Within GLLB-SC, orthorhombic silicon diselenide is found to have a directionally averaged hole effective mass (harmonic mean) of 1.392 m_0.

Mn2IrCo [C2/m] (+1% biaxial strain in the (001) plane) was studied in PET-OMat-S (machine-learned potential) (remark: not the ground state), where its V/N equals 11.9 Å3/atom.

Ni8In3Bi [P-6m2] was studied in WC, where its DOS within ~0.4 eV of EF equals 0.759 states/eV per atom.

Within GFN1-xTB (tight binding), WSSe [P3m1] is found to have an energy difference ΔE with respect to the P-6m2 ordered configuration of 14.71 meV/atom.